CaBi3 (Pm-3m): calculated and measured properties

Band gap: calculated: LDA (VWN) 0.00 eV; PBE+D3 0.00 eV; PW91 0.00 eV; LDA 0.00 eV; GGA-PBE 0.00 eV; r²SCAN 0.00 eV; r²SCAN+rVV10 0.00 eV; rSCAN 0.00 eV; WC 0.00 eV; r²SCAN+D3(BJ) 0.00 eV; GGA-PBEsol 0.00 eV | measured: 0 eV (a metal, no gap)